Ag2CdGeS4 (space group I-4) by DFT (r2SCAN) -> V/N 23.1 Å³/atom
zinc aluminate spinel, -2.25% uniaxial strain parallel to [111] by mBEEF -> calculated electronic band gap 4.84 eV
Ti2NbMoSi4 (space group Pmm2) by PET-OMat-S (machine-learned potential) -> VRH shear modulus G 52.02 GPa, VRH Young's modulus 139.2 GPa, ν_VRH 0.338, polycrystalline longitudinal elastic wave velocity vl 6.290 km s⁻¹, transverse acoustic velocity vT in polycrystalline form 3.111 km s⁻¹, elastic Debye temperature θD 418.5 K
trigonal I2SeSr2 (space group P-3m1) by rVV10 -> V/N 38.8 Å³/atom